Q: What does r2SCAN meta-GGA give for the Σ3 (111)[1-10] symmetric tilt CSL boundary in CsCl-type IrAl with Ir substituted by Cu (one solute atom per 0.62 nm²) (remark: not checked against measurements)?
A: The segregation energy from a substitutional site in bulk IrAl (negative if bound) (most stable site) is -0.51 eV.